DFT results

compound  case  functional  remark  result
Ge(110) whose top-layer Ge atoms each carry one H  etch step (*Ge)(*GeH)2GeI + I(g) → (*GeH)2GeI2 + *Ge• (I• breaking the Ge-Ge back bond), 1.36 nm² surface cell  RPBE//r2SCAN+rVV10  r2SCAN+rVV10 missed its lab check on barriers; semilocal DFT tends to lower or remove radicals' barriers  intrinsic barrier from the adsorbed state 0.47 eV; reverse activation barrier, Ea,rev 0.45 eV
(0001) surface of β-Si3N4 terminated by NH2 (6.0 nm⁻²) and NH (6.0 nm⁻²)  etch step (*N)2(*NH)Sn(NH2) + HCl(g) → (*N)2(*NH)SnCl + NH3(g) (HCl replacing NH2; Sn in place of the reacting Si atom), 1.50 nm² surface cell  rev-vdW-DF2//r2SCAN+rVV10  r2SCAN+rVV10 missed its lab check on barriers; a higher saddle may lie on the way; the saddle covers only a later part of the step  kinetic barrier from the starting point of the reaction pathway 0.17 eV; transition state energy ETS referenced to the free reactants -0.86 eV
a-Na2Si2O5  reaction Na-O + H2 → Na-H + H-O of one molecule with one Na-O bond, reaction at the bond whose TS lies lowest of those examined  r2SCAN on r2SCAN+rVV10 geometries  barely checked against measurements; a learned potential made the glass; probably about 0.2 eV too low, to judge by coupled cluster on molecules; the search is unsure in glasses with a metal; the attacked bond doesn't fully break  ΔE‡ relative to the molecule's lowest minimum beside the bond 1.07 eV
fluorinated α-Al2O3(0001), θ(F) = 10.2 nm⁻²  ligand transfer F* + SiCl3(CH3) → Cl* + SiFCl2(CH3), which hands Cl to a top Al atom (originally bonded to 2 O and 2 F), 1.37 nm² surface cell  RPBE//r2SCAN+rVV10  r2SCAN+rVV10 missed its lab check on barriers; the barrier may be largely the molecule's release from another site; the starting site has a lower form  intrinsic barrier from the adsorbed state 0.53 eV; apparent activation barrier relative to the separated reactants 1.00 eV; reverse barrier from the adsorbed products 0.32 eV
amorphous SiO2 with 4.1 F per nm²  etch step (*O)SiF3 + CF3(g) → *OCF3 + SiF3(g) (CF3• breaking the last Si-O back bond, from the O side; once the site has reacted with 1 HF), at a site where one Si atom starts bonded to F at 1.56, F at 1.56, F at 1.57, O at 1.60 Å, 1.45 nm² cell  ωB97M-V//r2SCAN+rVV10  r2SCAN+rVV10 missed its lab check on barriers; one patch of a glass that a learned potential made; one site of one small amorphous model; semilocal DFT tends to lower or remove radicals' barriers; the surface is metastable, as it has a lower form  intrinsic barrier from the adsorbed state 2.65 eV; apparent activation barrier relative to the separated reactants 2.47 eV; reverse barrier from the adsorbed products 0.81 eV
bare InAs(110)  etch step SF4(g) → 2 F (each on 1 In) + SF2 (on 1 As) (SF4 breaking its S-F bond), 1.57 nm² cell  HSE06-D3(BJ)//r2SCAN+rVV10  not checked against measurements; the saddle may be that of another motion  activation energy referenced to the starting configuration of the path 0.19 eV; apparent activation barrier relative to the separated reactants -0.41 eV; reverse activation barrier, Ea,rev 0.77 eV
adsorbate-free GaAs(110)  reaction PH3(g) → PH2* + H* (dissociative adsorption; PH2 goes to the Ga atom and H to the As atom) at two top atoms that face each other across a trough (bare Ga and bare As), 1.35 nm² surface cell  RPBE//r2SCAN+rVV10  r2SCAN+rVV10 missed its lab check on barriers  forward reaction barrier from the adsorbed state 0.66 eV; relative energy of the transition state (zero = separated reactants) 0.48 eV; barrier for the reverse reaction 0.17 eV
m-HfO2(001), clean surface  etch step *HfF + HF(g) → *HfF-F + H (on 1 O), where F is shared with Hf (HF splitting its H-F bond; once the site has reacted with 1 HF), 1.06 nm² surface cell  r2SCAN+rVV10  not checked against measurements; no saddle was found; the barrier from the intact adsorbed state is unknown; the surface is metastable, as it has a lower form  activation energy referenced to the starting configuration of the path 0.00 eV
amorphous SiOCN with 11% H (modelled as Si40O40N18C10H14)  reaction Si-C + H2S → Si-SH + H-C of one molecule with one Si-C bond, at the bond with the lowest transition state found  rev-vdW-DF2 on r2SCAN+rVV10 geometries  barely checked against measurements; the glass is a bond-switching model; probably about 0.2 eV too low, to judge by coupled cluster on molecules  ΔE‡ relative to the molecule's lowest minimum beside the bond 1.06 eV
H-saturated diamond(111) with every topmost C atom capped by one H  etch step (*C)3CH + H2O(g) → (*C)2CH(OH) + *CH (H2O breaking the C-C back bond), 0.88 nm² surface cell  HSE06-D3(BJ)//r2SCAN+rVV10  r2SCAN+rVV10 missed its lab check on barriers  ΔE‡ relative to the adsorbed reactants 6.60 eV; transition state energy ETS referenced to the free reactants 6.49 eV; reverse activation barrier 1.12 eV; overall forward barrier (maximum energy rise between any two states in reaction order) 6.60 eV
Ru(10-10) with a terrace Cl coverage of 1.1 nm⁻²  etch step *RuO2Cl + *Cl → RuO2Cl2(g) (the Ru is an adatom, and takes Cl from the terrace), 0.92 nm² surface cell  r2SCAN+rVV10  not checked against measurements; r2SCAN+rVV10's magnetism here may be an artefact  forward activation energy 0.55 eV; reverse barrier from the adsorbed products 0.17 eV; largest cumulative energy rise from any state to a later one on the reaction and desorption pathway 8.20 eV
Si(111), with one Br on each top Si atom  etch step (*Si)3SiBr + NH3(g) → (*Si)3Si(NH2) + HBr(g) (NH3 replacing Br), 1.15 nm² cell  r2SCAN+rVV10  this method missed its lab check on barriers  ΔE‡ relative to the adsorbed reactants 1.49 eV; transition state energy ETS referenced to the free reactants 1.33 eV; reverse barrier from the adsorbed products 1.26 eV; max(E_later − E_earlier) over all pairs of states on the reaction pathway, desorption included 1.49 eV